polar orthorhombic (Pca21) ZrO2 with Sc on 6.25% of the cation sites and H on 3.12% of the anion sites, stress-free, one quasi-random Zr30Sc2O62H2 cell by HSE06 (remark: not checked against measurements) => mean optical dielectric constant 4.68